Simulation summary

Q: What does DFT (r2SCAN) give for the ordered K0.25Na0.75Li3SiO4 (100) surface (space group I4/m)?
A: The surface formation energy is 0.92 J/m².

Q: What does DFT (r2SCAN) give for the Mo4Nb3Ti2 (01-12) surface (space group P-3m1)?
A: The surface formation energy is 2.69 J/m².

Task: estimate the DFT (r2SCAN) result for the Al2Co (331) surface (space group Fm-3m) (NM calculation).
Answer: surface formation energy 1.70 J/m²

Task: estimate the DFT (r2SCAN) result for the (110) surface of FeCo4Al3 (space group P4/mmm).
Answer: surface formation energy 2.35 J/m²